Simulation summary

1. CoRuPd2Si2 (P-4m2): r2SCAN+rVV10 (remark: doubtful: the cell and its end members may not have kept one structure) ΔH_mix relative to CoPdSi (P4/nmm) and RuPdSi (P4/nmm) -42.60 meV per atom
2. PdPtS4 (P2/m): rVV10 near-Fermi-level density of states (DOS, window half-width ≈ 0.4 eV) 0.270 states/eV per atom, maximum zone-centre vibrational frequency of the computational cell 321.0 cm-1, ΔH_mix relative to PdS2 (P-3m1) and PtS2 (P-3m1) 2.290 meV per atom
3. ZnAl2SnN4 (I-4): MACE-MPA-0 (machine-learned potential) E_form -0.74 eV/atom
4. Ba8P4SO (C2/m): r2SCAN+D3(BJ)-ATM (remark: doubtful) electron effective mass m* 0.55 m_e
5. Ca2ZnCd3Ga2Al2 (C2): HSE06 V/N 21.9 A^3/atom
6. MgInGa4S8 (F-43m), -1% uniaxial strain along [111]: LAK calculated electronic band gap 0.00 eV
7. PdSe2Br2Cl4 (P-1): LDA (remark: doubtful: it includes the strain energy of another functional's geometry) E_form -0.50 eV/atom
8. HfZr4MoN6 (P3m1): PET-MAD-S 1.6 (machine-learned potential) lowest zone-centre optic mode frequency (negative when imaginary) 71.49 cm-1
9. Sr2LiO2Br (R-3m): r2SCAN+D4 (remark: without LO-TO splitting) highest-frequency Γ mode without LO–TO splitting 817 cm-1
10. In3AsS3 (Cm), +4.5% uniaxial strain along [001], other dimensions held: r²SCAN (remark: without LO-TO splitting) highest-frequency Γ mode without LO–TO splitting 340 cm-1
11. ZnAg2TiS4 (I-4): OFR2 electron effective mass m* 0.84 m_e
12. zinc-blende GaSb: GGA-PBEsol V/N 28.5 A^3/atom
13. ordered KI0.25Cl1.75 (P1): PET-OMAD-S (machine-learned potential) bulk modulus B0 12 GPa
14. ordered InAsS0.5Te2.5 (R3m), on the lattice of Bi2As2STe5: HSE06 calculated electronic band gap 0.65 eV
15. Cu6SnWSe4S4 (Imm2), +1.6% biaxial strain in the (010) plane: PET-OMat-S (machine-learned potential) V/N 21.9 A^3/atom
16. CdPbF6 (R-3), on the lattice of ZnPbF6: GGA-PBEsol static dielectric constant 8.4